DFT results

r²SCAN predicts that lutetium uranium oxide (Lu2UO6) (space group P-3m1, no. 164) has a K0 of 186 GPa.
r2SCAN+rVV10 gives intermetallic Th2Pt2PbSn (space group P-4m2, no. 115) a K0 of 118 GPa.